{"compound": "CaLiP", "space_group": "P4/nmm, No. 129", "method": "DFT-PBEsol", "E_form [eV/atom]": -1.0}